{"compound": "Na4SiO4", "space_group": "P-1", "system": "electrons", "method": "HSE06 with spin–orbit coupling", "thermopower at 900 K for a doping level of 1e+18 cm⁻³ [uV/K]": -541, "thermopower at 900 K for a doping level of 1e+19 cm⁻³ [uV/K]": -344, "thermopower at 900 K for a doping level of 1e+20 cm⁻³ [uV/K]": -161}
{"compound": "Ge3Sb4O12", "space_group": "I-43d", "system": "holes", "method": "r2SCAN with spin–orbit coupling", "thermopower at 900 K for a doping level of 1e+18 cm⁻³ [uV/K]": 774, "thermopower at 900 K for a doping level of 1e+19 cm⁻³ [uV/K]": 576, "thermopower at 900 K for a doping level of 1e+20 cm⁻³ [uV/K]": 377, "thermopower at 900 K for a doping level of 1e+21 cm⁻³ [uV/K]": 179}